DFT results

NbO2F in Cc by r2SCAN -> max. phonon frequency 1031 cm^-1, ωLO,max at Γ 1031 cm^-1, average phonon frequency ⟨ω⟩ 341 cm^-1, Debye temp. (from avg. phonon frequency) 655 K, largest gap in the vibrational density of states (VDOS) 148 cm^-1, zero-point energy (ZPE) 63.5 meV atom⁻¹
Cu2HgGeTe2S2 in Fmm2 by r2SCAN (remark: may be too low, without LO-TO splitting) -> max. phonon frequency 328 cm^-1
Al2Ba3P4 in Pnma by r2SCAN+rVV10 -> max. phonon frequency 439 cm^-1, ωLO,max at Γ 439 cm^-1, average phonon frequency ⟨ω⟩ 196 cm^-1, Debye temp. (from avg. phonon frequency) 375 K, largest gap in the vibrational density of states (VDOS) 14 cm^-1, zero-point energy (ZPE) 36.4 meV atom⁻¹
Cr2Cu2O7 in C2/c by r2SCAN+U (remark: has imaginary modes; may be too low, without LO-TO splitting) -> max. phonon frequency 917 cm^-1
FeB-type NiY in Pnma by r2SCAN -> max. phonon frequency 194 cm^-1, average phonon frequency ⟨ω⟩ 128 cm^-1, Debye temp. (from avg. phonon frequency) 246 K, largest gap in the vibrational density of states (VDOS) 0 cm^-1, zero-point energy (ZPE) 23.8 meV atom⁻¹, isochoric specific heat capacity (298 K) 0.327 kJ/(kg K)
MnLa2O6 in C2/c by r2SCAN+U -> max. phonon frequency 945 cm^-1, ωLO,max at Γ 934 cm^-1, average phonon frequency ⟨ω⟩ 337 cm^-1, Debye temp. (from avg. phonon frequency) 646 K, largest gap in the vibrational density of states (VDOS) 313 cm^-1, zero-point energy (ZPE) 62.6 meV atom⁻¹
La3InO6 in Cmc21 by r2SCAN -> max. phonon frequency 610 cm^-1, ωLO,max at Γ 610 cm^-1, average phonon frequency ⟨ω⟩ 271 cm^-1, Debye temp. (from avg. phonon frequency) 520 K, largest gap in the vibrational density of states (VDOS) 43 cm^-1, zero-point energy (ZPE) 50.4 meV atom⁻¹
WTmO4Cl in P-1 by r2SCAN -> max. phonon frequency 1019 cm^-1, ωLO,max at Γ 1011 cm^-1, average phonon frequency ⟨ω⟩ 334 cm^-1, Debye temp. (from avg. phonon frequency) 642 K, largest gap in the vibrational density of states (VDOS) 301 cm^-1, zero-point energy (ZPE) 62.2 meV atom⁻¹
Ta2La3N6 in I4/mmm by r2SCAN -> max. phonon frequency 889 cm^-1, average phonon frequency ⟨ω⟩ 303 cm^-1, Debye temp. (from avg. phonon frequency) 581 K, largest gap in the vibrational density of states (VDOS) 26 cm^-1, zero-point energy (ZPE) 56.3 meV atom⁻¹, isochoric specific heat capacity (298 K) 0.258 kJ/(kg K)
TaLaBa2O6 in R-3 by r2SCAN -> max. phonon frequency 785 cm^-1, average phonon frequency ⟨ω⟩ 259 cm^-1, Debye temp. (from avg. phonon frequency) 497 K, largest gap in the vibrational density of states (VDOS) 115 cm^-1, zero-point energy (ZPE) 48.2 meV atom⁻¹, isochoric specific heat capacity (298 K) 0.307 kJ/(kg K)
SnZnCu2Te3Se in Cm by r2SCAN+rVV10 (remark: may be too low, without LO-TO splitting) -> max. phonon frequency 219 cm^-1
NbTaAg6S8 in P-4m2 by r2SCAN+rVV10 -> max. phonon frequency 398 cm^-1, average phonon frequency ⟨ω⟩ 186 cm^-1, Debye temp. (from avg. phonon frequency) 358 K, largest gap in the vibrational density of states (VDOS) 99 cm^-1, zero-point energy (ZPE) 34.7 meV atom⁻¹, isochoric specific heat capacity (298 K) 0.310 kJ/(kg K)
RhYO3 in Pnma by r2SCAN -> max. phonon frequency 655 cm^-1, ωLO,max at Γ 655 cm^-1, average phonon frequency ⟨ω⟩ 352 cm^-1, Debye temp. (from avg. phonon frequency) 674 K, largest gap in the vibrational density of states (VDOS) 0 cm^-1, zero-point energy (ZPE) 65.4 meV atom⁻¹
PtRb2As2 in Cmcm by r2SCAN+rVV10 -> max. phonon frequency 293 cm^-1, average phonon frequency ⟨ω⟩ 106 cm^-1, Debye temp. (from avg. phonon frequency) 204 K, largest gap in the vibrational density of states (VDOS) 65 cm^-1, zero-point energy (ZPE) 19.8 meV atom⁻¹, isochoric specific heat capacity (298 K) 0.235 kJ/(kg K)
AgCuIn2Sn2S8 in Imm2 by r2SCAN -> max. phonon frequency 372 cm^-1, average phonon frequency ⟨ω⟩ 191 cm^-1, Debye temp. (from avg. phonon frequency) 367 K, largest gap in the vibrational density of states (VDOS) 13 cm^-1, zero-point energy (ZPE) 35.5 meV atom⁻¹, isochoric specific heat capacity (298 K) 0.358 kJ/(kg K)
ZnCO3 in Pnma by r2SCAN -> max. phonon frequency 1584 cm^-1, ωLO,max at Γ 1584 cm^-1, average phonon frequency ⟨ω⟩ 551 cm^-1, Debye temp. (from avg. phonon frequency) 1058 K, largest gap in the vibrational density of states (VDOS) 258 cm^-1, zero-point energy (ZPE) 102.5 meV atom⁻¹
NiFeAs in Pm by r2SCAN (remark: has imaginary modes; may be too low, without LO-TO splitting) -> max. phonon frequency 314 cm^-1
Cu2HgSiTe2S2 in C2 by r2SCAN -> max. phonon frequency 483 cm^-1, ωLO,max at Γ 483 cm^-1, average phonon frequency ⟨ω⟩ 171 cm^-1, Debye temp. (from avg. phonon frequency) 327 K, largest gap in the vibrational density of states (VDOS) 71 cm^-1, zero-point energy (ZPE) 31.7 meV atom⁻¹
MoEuO4F in P21/c by r2SCAN -> max. phonon frequency 976 cm^-1, average phonon frequency ⟨ω⟩ 347 cm^-1, Debye temp. (from avg. phonon frequency) 666 K, largest gap in the vibrational density of states (VDOS) 249 cm^-1, zero-point energy (ZPE) 64.5 meV atom⁻¹, isochoric specific heat capacity (298 K) 0.409 kJ/(kg K)
ZnHg2O3 in Cmc21 by r2SCAN (remark: has imaginary modes; may be too low, without LO-TO splitting) -> max. phonon frequency 524 cm^-1
Pd4Ti2HfSb4 in I-42m by r2SCAN -> max. phonon frequency 249 cm^-1, average phonon frequency ⟨ω⟩ 155 cm^-1, Debye temp. (from avg. phonon frequency) 297 K, largest gap in the vibrational density of states (VDOS) 0 cm^-1, zero-point energy (ZPE) 28.8 meV atom⁻¹, isochoric specific heat capacity (298 K) 0.219 kJ/(kg K)
double perovskite TaInBa2O6 by r2SCAN -> max. phonon frequency 817 cm^-1, average phonon frequency ⟨ω⟩ 289 cm^-1, Debye temp. (from avg. phonon frequency) 555 K, largest gap in the vibrational density of states (VDOS) 96 cm^-1, zero-point energy (ZPE) 53.8 meV atom⁻¹, isochoric specific heat capacity (298 K) 0.309 kJ/(kg K)
Ru3Ti2As2 in R3m by r2SCAN -> max. phonon frequency 340 cm^-1, ωLO,max at Γ 332 cm^-1, average phonon frequency ⟨ω⟩ 203 cm^-1, Debye temp. (from avg. phonon frequency) 389 K, largest gap in the vibrational density of states (VDOS) 0 cm^-1, zero-point energy (ZPE) 37.7 meV atom⁻¹
CrSc2MnO6 in P21/c by r2SCAN+U -> max. phonon frequency 734 cm^-1, ωLO,max at Γ 732 cm^-1, average phonon frequency ⟨ω⟩ 384 cm^-1, Debye temp. (from avg. phonon frequency) 736 K, largest gap in the vibrational density of states (VDOS) 0 cm^-1, zero-point energy (ZPE) 71.4 meV atom⁻¹